First-principles data

tetragonal Cu5MgCo12O24 (I-4m2, tetragonal); r²SCAN+U; D_calc: 6.12 g/cm³; energy relative to competing phases: 3 meV atom⁻¹
tetragonal Sm5Fe2Ga(112) slab (I4/mcm, tetragonal); DFT (r2SCAN) (remark: perhaps lowered by a distortion); surface energy per unit area: 1.03 J/m^2